Calculated properties

Q: What does DFT (PBE) give for the (110) surface of zinc-blende NbN in F-43m (6.7 Å film)?
A: The density of states N(E) averaged over approximately EF ± 0.2 eV is 0.221 states/eV per atom.

Task: estimate the RPBE result for the (010) surface plane of Ge₂Si₄W₃ in No. 12 (9.2-Å-thick slab).
Answer: work function φ 4.29 eV

Q: What does DFT (PBE) give for the (110) surface plane of intermetallic TiNiCuZn in No. 99 (6.5-Å-thick slab)?
A: The average nearest-neighbor distance is 2.491 angstrom, the slab thickness between the outermost nuclei is 4.403 angstrom and the minimum interatomic distance is 2.385 angstrom.

Q: What does WC give for the (110) surface plane of fcc H₂Sc (10.0-Å-thick slab)?
A: The density of states N(E) averaged over approximately EF ± 0.2 eV is 0.267 states/eV per atom.